Compound, Case, Functional, Remark, Result
freestanding (100)-oriented antipolar Pbca Hf₀.₅Zr₀.₅O₂ thin film with a thickness of 6 cation layers, "10.0 x 5.2 x 5.1 Å reference cell for hkl, interleaved Hf and Zr planes, top and bottom surfaces each with 4 H₂O adsorbed per 27 Å² cell", r2SCAN+rVV10, not checked against measurements, "avg. cation Bader charge, cation layer no. 1 from surface, avg. of both faces 2.68 e; avg. cation Bader charge, cation layer no. 2 from surface, avg. of both faces 2.67 e; avg. cation Bader charge, cation layer no. 3 from surface, avg. of both faces 2.67 e"
free-standing (111) slab of polar orthorhombic (Pca21) ZrO₂ with 2 cation layers, "[001] polar axis, 1×2 in-plane cell, O²⁻ excess on the positive side and deficit on the negative side of 1 each per 92 Å² cell, sides defined by the as-cut polarization", r2SCAN+rVV10, "not checked against measurements; the film left that phase as it relaxed, and what it became depends on the search", mean QTAIM charge of the cations in cation plane 1 from the surface at the positive end of the polarization 2.64 e; mean QTAIM charge of the cations in cation plane 2 from the surface at the positive end of the polarization 2.64 e